Simulation summary

an isolated pair of neutral H and Cl atoms, lowest electronic state found, relative to the separate atoms by scalar-relativistic LDA (remark: not checked against measurements) => interaction energy (0.25 Å apart) 284.9 eV, interaction energy (0.3 Å apart) 201.6 eV, interaction energy (0.35 Å apart) 147.1 eV, interaction energy (0.4 Å apart) 108.6 eV, interaction energy (0.45 Å apart) 80.21 eV, interaction energy (0.5 Å apart) 58.91 eV
silicon–lead neutral-atom pair in isolation, lowest-energy state found, with respect to the isolated atoms by scalar-relativistic Hartree-Fock (remark: not checked against measurements; lacks spin-orbit coupling, which matters here) => interaction energy (1 Å apart) 141.6 eV, interaction energy (1.1 Å apart) 91.66 eV, interaction energy (1.2 Å apart) 60.61 eV, interaction energy (1.3 Å apart) 40.67 eV, interaction energy (1.4 Å apart) 27.49 eV, interaction energy (1.5 Å apart) 18.59 eV
an isolated pair of neutral Ca and Ga atoms, lowest electronic state found, relative to the separate atoms by scalar-relativistic PBE0 (remark: not checked against measurements) => interaction energy (0.2 Å apart) 11408.3 eV, interaction energy (0.25 Å apart) 6955.2 eV, interaction energy (0.3 Å apart) 4487.8 eV, interaction energy (0.35 Å apart) 3057.4 eV, interaction energy (0.4 Å apart) 2183.1 eV, interaction energy (0.45 Å apart) 1597.9 eV
an isolated pair of neutral Kr and Rh atoms, lowest electronic state found, relative to the separate atoms by scalar-relativistic MP2 (remark: not checked against measurements) => interaction energy (1 Å apart) 186.4 eV, interaction energy (1.1 Å apart) 116.6 eV, interaction energy (1.2 Å apart) 73.53 eV, interaction energy (1.3 Å apart) 46.84 eV, interaction energy (1.4 Å apart) 29.95 eV, interaction energy (1.5 Å apart) 19.10 eV